{"formula": "CsKFeGeTe₄", "sg": "I222", "xc": "r2SCAN", "ρ [g/cm^3]": 4.705, "average nearest-neighbor distance [Å]": 2.881, "lattice parameter along the a axis [Å]": 7.203, "b lattice parameter [Å]": 8.866, "cell parameter along the c axis [Å]": 8.962, "mean interatomic distance between potassium and its 10 nearest neighbouring atoms [Å]": 3.781}
{"formula": "VMoSi3Ge", "sg": "Cm", "xc": "r2SCAN", "ρ [g/cm^3]": 6.261, "average nearest-neighbor distance [Å]": 2.580, "lattice parameter along the a axis [Å]": 8.494, "b lattice parameter [Å]": 3.200, "cell parameter along the c axis [Å]": 6.391, "cell angle beta (conventional cell) [degrees]": 112.0}
{"formula": "BaZn2GaSn", "sg": "I4mm", "xc": "r2SCAN", "ρ [g/cm^3]": 6.377, "average nearest-neighbor distance [Å]": 2.830, "lattice parameter along the a axis [Å]": 4.599, "cell parameter along the c axis [Å]": 11.24, "⟨d_NN⟩ (Ga site, 5-fold coordination) [Å]": 2.661}
{"formula": "ordered LaAl₀.₂₅Ga₀.₇₅", "sg": "Cm", "xc": "PBEsol", "ρ [g/cm^3]": 6.112, "average nearest-neighbor distance [Å]": 2.882, "lattice parameter along the a axis [Å]": 8.948, "b lattice parameter [Å]": 8.388, "cell parameter along the c axis [Å]": 6.161, "cell angle beta (conventional cell) [degrees]": 111.5}
{"formula": "Na₂HfF₆ (sodium hexafluorohafnate)", "sg": "P6̄2m", "xc": "r2SCAN", "ρ [g/cm^3]": 5.632, "average nearest-neighbor distance [Å]": 2.156, "lattice parameter along the a axis [Å]": 5.817, "cell parameter along the c axis [Å]": 3.405, "⟨d_NN⟩ (Hf site, 9-fold coordination) [Å]": 2.158}
{"formula": "Ga₂Al₂Te₅S", "sg": "Cm", "xc": "r2SCAN+D3(BJ)", "ρ [g/cm^3]": 5.082, "average nearest-neighbor distance [Å]": 2.530, "lattice parameter along the a axis [Å]": 21.28, "b lattice parameter [Å]": 4.020, "cell parameter along the c axis [Å]": 6.599, "cell angle beta (conventional cell) [degrees]": 91.68}
{"formula": "In₄GaAsP₄", "sg": "R3m", "xc": "r2SCAN", "ρ [g/cm^3]": 4.800, "average nearest-neighbor distance [Å]": 2.507, "lattice parameter along the a axis [Å]": 4.141, "cell parameter along the c axis [Å]": 50.87, "⟨d_NN⟩ (P site, 4-fold coordination) [Å]": 2.525}
{"formula": "intermetallic Mg₂CoCu₃", "sg": "R3̄m", "xc": "r2SCAN", "ρ [g/cm^3]": 6.048, "average nearest-neighbor distance [Å]": 2.565, "lattice parameter along the a axis [Å]": 4.843, "cell parameter along the c axis [Å]": 12.09, "mean interatomic distance between copper and its 6 nearest neighbouring atoms [Å]": 2.432}
{"formula": "In₂Ga₂P₃As", "sg": "P3m1", "xc": "r2SCAN", "ρ [g/cm^3]": 4.721, "average nearest-neighbor distance [Å]": 2.426, "lattice parameter along the a axis [Å]": 4.042, "cell parameter along the c axis [Å]": 13.35, "⟨d_NN⟩ (P site, 4-fold coordination) [Å]": 2.476}
{"formula": "Ca2VI6", "sg": "P-31m", "xc": "HSE06+D3", "ρ [g/cm^3]": 4.186, "average nearest-neighbor distance [Å]": 2.946, "lattice parameter along the a axis [Å]": 7.573, "cell parameter along the c axis [Å]": 7.128, "mean interatomic distance between calcium and its 6 nearest neighbouring atoms [Å]": 3.125}
{"formula": "Hf2ZrVN4", "sg": "Pmm2", "xc": "r2SCAN", "ρ [g/cm^3]": 10.44, "average nearest-neighbor distance [Å]": 2.212, "lattice parameter along the a axis [Å]": 3.070, "b lattice parameter [Å]": 5.412, "cell parameter along the c axis [Å]": 5.313, "⟨d_NN⟩ (V site, 6-fold coordination) [Å]": 2.199}
{"formula": "intermetallic V₇Re", "sg": "I4/mmm", "xc": "r2SCAN", "ρ [g/cm^3]": 8.431, "average nearest-neighbor distance [Å]": 2.570, "lattice parameter along the a axis [Å]": 4.232, "cell parameter along the c axis [Å]": 11.94, "⟨d_NN⟩ (Re site, 8-fold coordination) [Å]": 2.589}
{"formula": "SnBr₄ (stannic bromide)", "sg": "P4̄3m", "measured": "SnBr4 (P21/c): density 3.7 g/cm³ (298 K)", "xc": "HSE06+D3", "ρ [g/cm^3]": 3.466, "average nearest-neighbor distance [Å]": 2.448, "lattice parameter along the a axis [Å]": 5.944, "Br-site bond distance averaged over the first neighbor shell [Å]": 2.448}
{"formula": "InAl₂As₂Bi", "sg": "P3m1", "xc": "r2SCAN", "ρ [g/cm^3]": 5.286, "average nearest-neighbor distance [Å]": 2.524, "lattice parameter along the a axis [Å]": 4.276, "cell parameter along the c axis [Å]": 10.46, "⟨d_NN⟩ (Bi site, 4-fold coordination) [Å]": 2.728}
{"formula": "Mg₂Hg₂TeSe₃", "sg": "Cm", "xc": "HSE06", "ρ [g/cm^3]": 5.746, "average nearest-neighbor distance [Å]": 2.633, "lattice parameter along the a axis [Å]": 14.51, "b lattice parameter [Å]": 4.397, "cell parameter along the c axis [Å]": 7.503, "cell angle beta (conventional cell) [degrees]": 100.4}
{"formula": "B8 barium monoxide", "case": "initialized in the P63/mmc phase", "measured": "BaO (cubic, Fm-3m): density 5.992 g/cm³ (single crystal, 298 K)", "xc": "r2SCAN", "ρ [g/cm^3]": 6.197, "average nearest-neighbor distance [Å]": 2.742, "lattice parameter along the a axis [Å]": 3.787, "cell parameter along the c axis [Å]": 6.617, "d_min(Ba–any atom) [Å]": 2.742}
{"formula": "scandium tin oxide ScSnO₂", "sg": "R3̄m", "xc": "r2SCAN", "ρ [g/cm^3]": 5.463, "average nearest-neighbor distance [Å]": 2.169, "lattice parameter along the a axis [Å]": 3.203, "cell parameter along the c axis [Å]": 20.08, "⟨d_NN⟩ (Sc site, 6-fold coordination) [Å]": 2.126}
{"formula": "CuHg2AlS4", "sg": "I-4", "xc": "r2SCAN", "ρ [g/cm^3]": 5.891, "average nearest-neighbor distance [Å]": 2.349, "lattice parameter along the a axis [Å]": 5.652, "cell parameter along the c axis [Å]": 10.94, "⟨d_NN⟩ (Al site, 4-fold coordination) [Å]": 2.267}
{"formula": "intermetallic W₂Ru", "sg": "Cmmm", "xc": "r2SCAN", "ρ [g/cm^3]": 17.00, "average nearest-neighbor distance [Å]": 2.656, "lattice parameter along the a axis [Å]": 4.414, "b lattice parameter [Å]": 13.52, "cell parameter along the c axis [Å]": 3.070, "⟨d_NN⟩ (Ru site, 8-fold coordination) [Å]": 2.742}
{"formula": "scandium indium oxide ScInO₃", "sg": "Pna2₁", "xc": "r2SCAN", "ρ [g/cm^3]": 5.840, "average nearest-neighbor distance [Å]": 2.088, "lattice parameter along the a axis [Å]": 5.541, "b lattice parameter [Å]": 5.417, "cell parameter along the c axis [Å]": 7.873, "⟨d_NN⟩ (Sc site, 5-fold coordination) [Å]": 2.112}
{"formula": "ordered Sr₁.₇₅Ca₀.₂₅P", "sg": "R3m", "xc": "r2SCAN+D3(BJ)", "ρ [g/cm^3]": 2.631, "average nearest-neighbor distance [Å]": 2.938, "lattice parameter along the a axis [Å]": 8.807, "cell parameter along the c axis [Å]": 21.91, "mean interatomic distance between strontium and its 3 nearest neighbouring atoms [Å]": 2.997, "mean interatomic distance between calcium and its 3 nearest neighbouring atoms [Å]": 2.842}
{"formula": "Cs₂KNa₃H₄F₂", "sg": "C2", "xc": "r2SCAN", "ρ [g/cm^3]": 2.844, "average nearest-neighbor distance [Å]": 2.440, "lattice parameter along the a axis [Å]": 6.281, "b lattice parameter [Å]": 12.47, "cell parameter along the c axis [Å]": 6.288, "cell angle beta (conventional cell) [degrees]": 99.43}
{"formula": "cesium barium gallium chloride CsBaGaCl₆", "sg": "P312", "xc": "r2SCAN", "ρ [g/cm^3]": 2.748, "average nearest-neighbor distance [Å]": 2.589, "lattice parameter along the a axis [Å]": 7.313, "cell parameter along the c axis [Å]": 7.211, "⟨d_NN⟩ (Ba site, 6-fold coordination) [Å]": 3.059}
{"formula": "MgPb₃SeTe₃", "sg": "R3m", "xc": "r2SCAN", "ρ [g/cm^3]": 5.714, "average nearest-neighbor distance [Å]": 2.909, "lattice parameter along the a axis [Å]": 4.366, "cell parameter along the c axis [Å]": 58.49, "⟨d_NN⟩ (Pb site, 4-fold coordination) [Å]": 3.184}